Calculated properties

Formula & Symmetry & System & Theory & Remark & Surface energy per unit area [J/m^2] \\
\hline
Gd1 Pt3(221) slab & Pm$\bar{3}$m & - & r2SCAN & - & 1.77 \\
O41 Sb24 V2(110) slab & P222 & - & r2SCAN & perhaps lowered by a distortion & 0.36 \\
Cu2 Ge1 S2 Te2 Zn1(31$\bar{1}$) slab & C2 & - & r2SCAN & may be polar & 0.43 \\
tetragonal dimanganese boride(112) slab & I4/mcm & - & r2SCAN & - & 2.48 \\
Co2 Ge2 La2 N1(111) slab & C2/m & - & r2SCAN & - & 1.02 \\
Ca4 N4 Ti1(10$\bar{1}$) slab & P$\bar{1}$ & - & r2SCAN+rVV10 & - & 1.29 \\
ordered Mg$_{0.5}$Hg$_{0.5}$Se$_{0.5}$S$_{0.5}$(01$\bar{1}$3) slab & P3m1 & - & r2SCAN+rVV10 & may be polar & 0.55 \\
α-Bi2O3 & P21/c & (010) surface & r2SCAN & - & 0.29 \\
B2 PdAl(111) slab & - & - & r2SCAN & - & 1.56 \\
Hf6 N1 Sc1(11$\bar{1}$) slab & C2/c & - & r2SCAN & - & 2.05 \\
Ca2GeS4 & Pnma & (201) surface & r2SCAN+rVV10 & - & 0.69 \\
SrCaLaBiO6 & Pc & (111) surface & r2SCAN & - & 1.10 \\